First-principles data

When a Co atom occupying a Pt lattice site (Co_Pt) in HfPtNi4 (space group F-43m, No. 216) (1 in 4) is calculated with HSE06 hybrid DFT (remark: doubtful: the cells may be in different spin or electronic states, so their differences needn't come from the stated change), the substitution energy E_sub is -0.84 eV.
We ran DFT (PBEsol) on Li2BaP2 (space group Fmmm, No. 69) and found that its atomic volume is 19.5 Å³ per atom.
When CaFe3O4 (space group Pm-3m, No. 221) is calculated with AM05 (remark: doubtful: it includes the strain energy of another functional's geometry), the mixing energy relative to CaO and FeO in the Fm-3m structure is 108.2 meV per atom.
When a neutral Zr-site vacancy (V_Zr) in Y2ZrO5 (space group C2/c, No. 15) (32-atom cell) is calculated with r2SCAN meta-GGA (remark: doubtful: the cell, or its vacuum, may be too small for this result), the calculated maximum gap around the Fermi energy is 3.085 eV and the calculated E_gap (HOMO-LUMO) is 0.649 eV.
We ran DFT (PBEsol) on a (010) slab of KZrSe2F (space group P21/m, No. 11) (3.8 Å film) and found that its CBM depth below vacuum is 4.03 eV.
When the neutral In self-interstitial (In_i) in ordered InSe0.75S0.25 (space group Imm2, No. 44) (32-atom cell, from the pure elements) is calculated with SevenNet-0+D3(BJ) (machine-learned potential) (remark: doubtful: the cells may differ in a second way, such as a distortion that only some of them made, so their differences needn't come from the stated change), the E_form is 0.53 eV.
We ran vdW-DF2 on a Sc atom occupying a Nb lattice site (Sc_Nb) (7-fold site) in Nb5Te4 (space group I4/m, No. 87) (1 in 15) (remark: doubtful: it includes the strain energy of another functional's geometry) and found that its substitution energy E_sub is -4.84 eV.
When a (110) slab of Y5ScCu4 (space group P4/mmm, No. 123) (7.3 Å film) is calculated with r2SCAN meta-GGA, the surface energy σ is 1.16 J/m2.
We ran r2SCAN meta-GGA on LaYCu2 (space group Fm-3m) and found that its unit cell dimension a is 7.122 Å, its volumetric mass density is 6.525 g/cm3, its ⟨d_NN⟩ is 3.084 Å and its shortest interatomic distance is 3.084 Å.
We ran HSE06 hybrid DFT on an Ag atom occupying a Ni lattice site (Ag_Ni) in Zr2PdNiCu2In2 (space group P-4m2, No. 115) (1 in 4) and found that its substitution energy E_sub is 0.65 eV.
When a (110) slab of CrTiZrN3 (space group I4mm, No. 107) (4.3 Å film) is calculated with r2SCAN+rVV10, the work function φ is 2.77 eV.
We ran MS-B86bl on La substituting for Ta (site 2 of 2) in 1T'-TaTe2 (space group C2/m) (16.7% La) and found that its density of states N(E) averaged over approximately E_F ± 0.4 eV is 0.569 states/eV per atom.
When La2BiSbO4Te2 (space group Amm2) is calculated with HSE06 hybrid DFT, the mixing energy relative to LaBiO2Te and LaSbO2Te in the I4mm structure is -11.85 meV per atom.
When a (110) slab of ordered GeS0.5Te0.5 (space group P21/m, No. 11) (13.1 Å film) is calculated with HSE06 hybrid DFT, the calculated VBM–CBM gap is 1.18 eV.
We ran r2SCAN meta-GGA on ordered Nb2WSi1.5Ge0.5 (space group Amm2, No. 38) and found that its average nearest-neighbor distance around Ge (CN = 9) is 2.641 Å.
We ran DFT (PBEsol) on a (110) slab of TaMn (space group Pm-3m, No. 221) (6.4 Å film) and found that its surface energy σ is 3.22 J/m2.
We ran r2SCAN meta-GGA on a Pb atom occupying a W lattice site (Pb_W) in 2H-WTe2 (1 in 8) (remark: doubtful: the moment doesn't fit the electron count, so bands are partly filled on this k-mesh) and found that its total spin magnetic moment of the cell is 1.458 Bohr magnetons and its maximum local spin moment is 0.388 Bohr magnetons.
We ran MACE-MPA-0 (machine-learned potential) on Sc4BBr3Cl2 (space group C2/m, No. 12) (remark: without LO-TO splitting) and found that its ω_max(Γ) is 514 cm⁻¹.
When MgVCo2 (space group P4/mmm, No. 123) is calculated with r2SCAN+rVV10, the net magnetization is 0.33 Bohr magnetons per atom.
When BaP10 (space group Cmc21, No. 36) is calculated with r2SCAN meta-GGA, the calculated maximum gap around the Fermi energy is 1.468 eV and the calculated E_gap (HOMO-LUMO) is 1.468 eV.
When a Ge atom occupying a Ga lattice site (Ge_Ga) (next to 3 As and 1 Sb) in ordered In0.2Ga0.8As0.6Sb0.4 (space group R3m, No. 160) (1 in 12) is calculated with r2SCAN meta-GGA, the unit cell dimension a is 4.232 Å, the unit-cell parameter c is 51.42 Å, the ⟨d⟩ from the doped site to its 4 NNs is 2.624 Å and the ΔV_atom/V_atom is 0.914 %.
When the (110) surface of Y2ScAg (space group P4/mmm) (9.9 Å film) is calculated with DFT (PBEsol), the work function φ is 3.05 eV.
We ran HSE06 hybrid DFT on CaMg4La5 (space group P4/mmm, No. 123) and found that its calculated VBM–CBM gap is 0.00 eV.
We ran r2SCAN meta-GGA on Ru2Co4NiPtAl8 (space group I4/mmm, No. 139) and found that its heat of formation is -0.67 eV/atom.
When La6PS5 (space group C2/m, No. 12) is calculated with HSE06 hybrid DFT (remark: doubtful: it includes the strain energy of another functional's geometry), the heat of formation is -2.30 eV/atom.
When ScIrGa (space group Pnma, No. 62) is calculated with PET-MAD-S 1.6 (machine-learned potential), the bulk modulus B is 137 GPa.
We ran HLE16 on a neutral Pd-on-Se antisite (3-fold site) in a sheet of Pd2Se3 (20-atom cell) and found that its IP is 6.43 eV.
We ran optB86b-vdW on a (001) slab of Sc3SeS2 (space group Immm, No. 71) (16.7 Å film) and found that its density of states N(E) averaged over approximately E_F ± 0.2 eV is 0.690 states/eV per atom.
We ran DFT (PBEsol) on the (11-20) surface of CoNi5 (space group P-6m2) (3.7 Å film) and found that its density of states N(E) averaged over approximately E_F ± 0.2 eV is 1.707 states/eV per atom, its spin polarization near the Fermi level is -74.91 % and its maximum local spin moment is 1.979 Bohr magnetons.
We ran WC on a neutral Ga-on-Se antisite in BaCu2GaSe4 (space group I-42m) (32-atom cell, from the pure elements) (remark: doubtful: it includes the strain energy of another functional's geometry) and found that its E_form is 1.75 eV.
We ran DFT (PBEsol) on the (11-20) surface of CoCu6Al (space group R-3m) (10.1 Å film) and found that its ⟨d_NN⟩ is 2.429 Å, its height difference between the highest and lowest nuclei in the film is 8.399 Å and its shortest interatomic distance is 2.398 Å.
When a (001) slab of V10Mn (space group C2/m, No. 12) (14.6 Å film) is calculated with HISS, the density of states N(E) averaged over approximately E_F ± 0.2 eV is 0.766 states/eV per atom.